crystal & case & method & remark & result \\
\hline
Zr at the Σ3 (111)[1-10] symmetric tilt grain boundary in fcc Rh & substituting for Rh on the boundary plane, one solute atom per 0.75 nm² & r²SCAN & this method missed its lab check & E$_{seg}$ relative to a substitutional site in bulk Rh (negative if bound) 0.00 eV \\
Co at the coherent interface of Rh(111) with Ru(0001) & one solute atom per 0.75 nm², matched at 1:1 surface cells, rotated by 0°, Ru strained by -0.6% and -0.6% & PBEsol & not checked against measurements; an idealized interface, with no sites tried inside the Ru & segregation energy at the preferred site with respect to the substitutional position in bulk Rh (negative = exothermic) 0.01 eV \\
Co at the Rh(111)/bilayer graphene coincidence interface & most compressed Rh site substituted, 1 solute/0.81 nm², supercell of 13:16 surface cells, relative rotation 13.9°, strain in graphene -1.6% and -1.6% & r²SCAN+rVV10 & not checked against measurements; an idealized interface, with no sites tried inside the graphene & E$_{seg}$ relative to a substitutional site in bulk Rh (negative if bound) -0.28 eV \\
Cu at the coincidence interface of Rh(111) with TiN(001) & one solute atom per 1.00 nm², matched at 16:11 surface cells, rotated by 4.3°, TiN strained by 2.4% and -0.8% & PBEsol & not checked against measurements; an idealized interface, with no sites tried inside the TiN & segregation energy at the preferred site with respect to the substitutional position in bulk Rh (negative = exothermic) -0.26 eV \\
Ni at the coincidence interface of Rh(111) with O-terminated α-quartz SiO2(0001) & substituting for Rh 1.4 Å from the interface plane, towards the SiO2, one solute atom per 0.81 nm², matched at 13:4 surface cells, rotated by 13.9°, SiO2 strained by -1.5% and -1.5% & r²SCAN & not checked against measurements; an idealized interface, with no sites tried inside the SiO2 & E$_{seg}$ relative to a substitutional site in bulk Rh (negative if bound) -1.14 eV \\